one Sn atom on a free-standing 1H-MoSe₂ sheet with an O impurity on one Se site of the upper surface (at the transition state for passing through) was studied in r2SCAN+rVV10, where its sheet distortion energy (E_dist) equals 6.47 eV.
a lone lithium (Li) atom on free-standing pristine monolayer 1H-WSe₂, lattice stretched 2% in both in-plane directions (at the transition state for passing through) was studied in r2SCAN+rVV10, where its sheet distortion energy (E_dist) equals 2.11 eV.
isolated Cd atom on free-standing monolayer h-BN with a tetravacancy (one N and its 3 neighbours removed) whose 6 rim sites are occupied by O (at the transition state for passing through) was studied in r2SCAN+rVV10, where its sheet distortion energy (E_dist) equals 0.25 eV.
one Sc atom on free-standing monolayer 1H-MoSe2 with two Se vacancies, one in each face and as close as they can be (at the transition state for passing through) was studied in r2SCAN+rVV10, where its sheet distortion energy (E_dist) equals 3.48 eV.
single Sr atom on freestanding monolayer 1H-WS₂ with one W and three adjacent S atoms removed from the upper face (at the transition state for passing through) was studied in r2SCAN+rVV10, where its sheet distortion energy (E_dist) equals 2.39 eV.
Within r2SCAN+rVV10, single Cs atom on freestanding 1T-HfS₂ monolayer with two S vacancies at nearest sites on opposite faces (at the transition state for passing through) is found to have a sheet distortion energy (E_dist) of 2.50 eV.
Within r2SCAN+rVV10, single Cd atom on freestanding 1T-SnS₂ monolayer with two S vacancies at nearest sites on opposite faces (at the transition state for passing through) is found to have a sheet distortion energy (E_dist) of 3.14 eV.
Within r2SCAN+rVV10, one Ca atom on free-standing monolayer 1H-MoTe2 with two Te vacancies, one in each face and as close as they can be (at the transition state for passing through) is found to have a sheet distortion energy (E_dist) of 2.04 eV.